DFT results

monoclinic AuTlBr4 [C2/m, #12], biaxially strained by -2.25% in the (010) plane by LDA -> energy relative to the unstrained structure 3.413 meV atom⁻¹, direction-averaged in-plane stress σ_ip (positive for tension) -0.840 GPa
orthorhombic Ta2NiIrPt2Zn2 [C222, #21], biaxially strained by -0.8% in the (001) plane by CHGNet 0.3.0 (machine-learned potential) -> energy relative to the unstrained structure 1.050 meV atom⁻¹, direction-averaged in-plane stress σ_ip (positive for tension) -1.352 GPa
trigonal FrK2F3 [P-3m1, #164], under uniaxial strain of +2.4% in the [0001] direction by SG4 -> energy relative to the unstrained structure 0.997 meV atom⁻¹, applied uniaxial stress (σ > 0 for tension) 0.757 GPa
AlN [Fm-3m], +1.6% uniaxial strain along [111], other dimensions held by LDA -> energy relative to the unstrained structure 4.191 meV atom⁻¹, applied uniaxial stress (σ > 0 for tension) 11.08 GPa
tetragonal ordered Mg0.5Zn0.5O [P4/mmm, #123], under uniaxial strain of +0.5% in the [110] direction by PBEsol+D3(BJ) -> energy relative to the unstrained structure 0.222 meV atom⁻¹, applied uniaxial stress (σ > 0 for tension) 1.550 GPa
trigonal Zr2TaSiC4 [P3m1, #156], biaxially strained by +3% in the (11-20) plane by MACE-MPA-0 (machine-learned potential) -> energy relative to the unstrained structure 18.80 meV atom⁻¹, direction-averaged in-plane stress σ_ip (positive for tension) 7.068 GPa
trigonal ordered In0.5Ga0.5S0.5Te0.5 [P-3m1, #164], biaxially strained by -0.5% in the (0001) plane by BEEF-vdW -> energy relative to the unstrained structure 0.388 meV atom⁻¹, direction-averaged in-plane stress σ_ip (positive for tension) -0.336 GPa
monoclinic Li2ThSnSe4 [P2/m, #10], biaxially strained by -1% in the (001) plane by r2SCAN -> energy relative to the unstrained structure 1.210 meV atom⁻¹, direction-averaged in-plane stress σ_ip (positive for tension) -0.780 GPa